* ordered Ga0.125Al0.875N (No. 8), Sr_Ga center: r2SCAN, against HSE06's band edges defect's acceptor level, above the valence-band top 1.72 eV, defect's deepest level, from the nearer band edge 1.72 eV, peak of the defect's emission 2.77 eV, defect's classical barrier to capture 2.63 eV
* Cd2ZnTe3 (Cc), Ag on Cd's site: r2SCAN+rVV10, against HSE06's band edges defect's acceptor level, above the valence-band top 0.14 eV, defect's deepest level, from the nearer band edge 0.14 eV
* ordered Al2CSe0.5S0.5 (No. 82), P_Se center: r2SCAN, against HSE06's band edges defect's acceptor level, above the valence-band top 0.70 eV, defect's deepest level, from the nearer band edge 0.70 eV
* AgBSe2 (I-42d), Zn on B's site: a hydrogen-like model (on r2SCAN's band mass) (remark: a hydrogen-like estimate) defect's acceptor level, above the valence-band top 0.06 eV, defect's deepest level, from the nearer band edge 0.06 eV
* Al2CS (No. 122), Ca_Al center: r2SCAN, against HSE06's band edges defect's acceptor level, above the valence-band top 1.80 eV, defect's deepest level, from the nearer band edge 0.73 eV, peak of the defect's emission 1.44 eV, defect's classical barrier to capture 1.45 eV
* wurtzite InAs (No. 186), B_As center: r2SCAN, against HSE06's band edges defect's acceptor level, above the valence-band top 0.06 eV, defect's deepest level, from the nearer band edge 0.12 eV
* titanium gallium oxide Ti6Ga2O (No. 225), Sc_Ti center: a hydrogen-like model (on r2SCAN's band mass) (remark: a hydrogen-like estimate) defect's acceptor level, above the valence-band top 0.02 eV, defect's deepest level, from the nearer band edge 0.02 eV
* 2H-WSe2 (P63/mmc), C on Se's site: r2SCAN+rVV10, against HSE06's band edges defect's acceptor level, above the valence-band top 0.80 eV, defect's deepest level, from the nearer band edge 0.71 eV
* corundum-type Mg4Ta2O9 (P-3c1), interstitial Al: r2SCAN, against HSE06's band edges defect's acceptor level, above the valence-band top 5.04 eV, defect's deepest level, from the nearer band edge 1.33 eV
* wurtzite SiC, Sc_Si center: r2SCAN, against HSE06's band edges defect's acceptor level, above the valence-band top 0.50 eV, defect's deepest level, from the nearer band edge 0.50 eV
* beta-MgMoO4 (C2/m), interstitial Mg: r2SCAN, against HSE06's band edges defect's acceptor level, above the valence-band top 4.75 eV, defect's deepest level, from the nearer band edge 1.99 eV
* Cd2SnSiAs4 (I-4), Y on Sn's site: a hydrogen-like model (on r2SCAN+rVV10's band mass) (remark: a hydrogen-like estimate) defect's acceptor level, above the valence-band top 0.02 eV, defect's deepest level, from the nearer band edge 0.02 eV